Calculated properties

Q: What does B3LYP-D4/C-PCM with no outer waters give for aqueous C3H5N2⁺ (singlet, protonated at ring N ×2; ligand, in any protonation state: imidazole)?
A: The highest harmonic vibrational frequency is 3582 cm-1.

Q: What does ωB97M-V//r2SCAN+rVV10 give for CO adsorbed on Si0.5Ge0.5(100), with OH on each dimer's Si and H on its Ge, on alternate sides of the row (coverage 0.82 per nm², reacted: its C on 1 Ge and 1 Si, inserted into a surface bond, and in the surface 1 Ge-Si bond opened) (remark: not checked against measurements; one random arrangement of the alloy; other products may be lower)?
A: The reactive adsorption energy relative to the gas-phase molecule (negative = exothermic) is -0.04 eV.